Crystal, Space group, Theory, 400–700 nm absorption cross section per volume of a sphere in water in the small-particle limit [μm²/μm³], 700–1350 nm absorption cross section per volume of a sphere in water in the small-particle limit [μm²/μm³]
LaMgGa6, Pmm2, DFT-r2SCAN, 9.4, 2.4
Sc6CoAl2, P-62m, DFT-r2SCAN, 19, 6.0
Ti3Mn2Fe, P4/mmm, DFT-r2SCAN, 11, 6.4
Ba2IrSbN, P4/mmm, r2SCAN+rVV10, 20, 4.8